DFT results

[r2SCAN] alpha-Al2O3, vacancy-nitrogen pair (V_O–N_O), charge -1 (remark: such values missed their lab check): initial-state O 1s binding-energy shift from the perfect crystal (one atom 3.5 Å from the defect's centre) = -0.35 eV, initial-state O 1s binding-energy shift from the perfect crystal (one atom 3.6 Å from the defect's centre) = -0.34 eV, initial-state O 1s binding-energy shift from the perfect crystal (one atom 4.0 Å from the defect's centre) = -0.53 eV
[r2SCAN] monoclinic HfO2 in P21/c, vacancy-fluorine pair (V_O–F_O), charge -1, on the O site with 4 Hf at 2.14 to 2.25 Å and the O site with 3 Hf at 2.04 to 2.14 Å (remark: such values missed their lab check): initial-state O 1s binding-energy shift from the perfect crystal (one atom 2.0 Å from the defect's centre) = -0.03 eV, initial-state O 1s binding-energy shift from the perfect crystal (one atom 2.1 Å from the defect's centre) = -0.13 eV, initial-state O 1s binding-energy shift from the perfect crystal (one atom 2.9 Å from the defect's centre) = -0.19 eV, initial-state O 1s binding-energy shift from the perfect crystal (one atom 3.0 Å from the defect's centre) = -0.39 eV, initial-state O 1s binding-energy shift from the perfect crystal (one atom 3.2 Å from the defect's centre, the lower in value of 2 sorts there) = -0.35 eV, initial-state O 1s binding-energy shift from the perfect crystal (one atom 3.2 Å from the defect's centre, the higher in value of 2 sorts there) = -0.18 eV
[r2SCAN] ordered Hf0.5Zr0.5O2 in Pc, nitrogen interstitial (N_i), polar orthorhombic phase, Hf and Zr in alternate (001) planes, charge +3 (remark: such values missed their lab check): initial-state O 1s binding-energy shift from the perfect crystal (one atom 1.4 Å from the defect's centre, the 3rd highest in value of 3 sorts there) = 3.10 eV, initial-state O 1s binding-energy shift from the perfect crystal (one atom 1.4 Å from the defect's centre, the 2nd highest in value of 3 sorts there) = 3.16 eV, initial-state O 1s binding-energy shift from the perfect crystal (one atom 1.4 Å from the defect's centre, the highest in value of 3 sorts there) = 3.41 eV, initial-state O 1s binding-energy shift from the perfect crystal (one atom 2.5 Å from the defect's centre, the lower in value of 2 sorts there) = 0.29 eV, initial-state O 1s binding-energy shift from the perfect crystal (one atom 2.5 Å from the defect's centre, the higher in value of 2 sorts there) = 0.53 eV, initial-state O 1s binding-energy shift from the perfect crystal (one atom 2.9 Å from the defect's centre) = 0.43 eV
[r2SCAN] InGaZnO4 in P2/m, Sn on In's site next to interstitial O, Ga and Zn ordered in rows, charge +1, on the In site with 6 O at 2.15 to 2.21 Å and the O site with 1 Ga at 1.94 Å and 3 In at 2.21 to 2.23 Å (remark: such values missed their lab check): initial-state O 1s binding-energy shift from the perfect crystal (one atom 1.0 Å from the defect's centre) = 2.06 eV, initial-state O 1s binding-energy shift from the perfect crystal (one atom 1.5 Å from the defect's centre) = 1.86 eV, initial-state O 1s binding-energy shift from the perfect crystal (one atom 2.1 Å from the defect's centre) = 0.84 eV, initial-state O 1s binding-energy shift from the perfect crystal (one atom 2.3 Å from the defect's centre) = 0.64 eV, initial-state O 1s binding-energy shift from the perfect crystal (mean over 2 atoms 2.7 Å from the defect's centre) = 0.53 eV, initial-state O 1s binding-energy shift from the perfect crystal (one atom 2.8 Å from the defect's centre) = 0.28 eV
[r2SCAN] m-O2Zr, fluorine-germanium pair (F_i–Ge_Zr), charge -3 (remark: such values missed their lab check): initial-state O 1s binding-energy shift from the perfect crystal (one atom 3.2 Å from the defect's centre, the higher in value of 2 sorts there) = -0.46 eV, initial-state O 1s binding-energy shift from the perfect crystal (one atom 3.6 Å from the defect's centre, the lower in value of 2 sorts there) = -0.95 eV, initial-state O 1s binding-energy shift from the perfect crystal (one atom 3.6 Å from the defect's centre, the higher in value of 2 sorts there) = -0.70 eV, initial-state O 1s binding-energy shift from the perfect crystal (one atom 3.8 Å from the defect's centre, the lower in value of 2 sorts there) = -0.93 eV, initial-state O 1s binding-energy shift from the perfect crystal (one atom 3.8 Å from the defect's centre, the higher in value of 2 sorts there) = -0.60 eV, initial-state O 1s binding-energy shift from the perfect crystal (one atom 4.1 Å from the defect's centre) = -0.65 eV
[r2SCAN] α-quartz O2Si, selenium-on-oxygen substitution (Se_O), charge 0 (remark: such values missed their lab check): initial-state O 1s binding-energy shift from the perfect crystal (mean over 2 atoms 3.2 Å from the defect's centre, the higher in value of 2 sorts there) = 0.03 eV, initial-state O 1s binding-energy shift from the perfect crystal (one atom 3.3 Å from the defect's centre, the lower in value of 2 sorts there) = -0.06 eV, initial-state O 1s binding-energy shift from the perfect crystal (one atom 3.3 Å from the defect's centre, the higher in value of 2 sorts there) = 0.20 eV, initial-state O 1s binding-energy shift from the perfect crystal (one atom 3.8 Å from the defect's centre) = 0.13 eV, initial-state O 1s binding-energy shift from the perfect crystal (one atom 4.9 Å from the defect's centre) = -0.13 eV, initial-state O 1s binding-energy shift from the perfect crystal (one atom 5.3 Å from the defect's centre) = -0.08 eV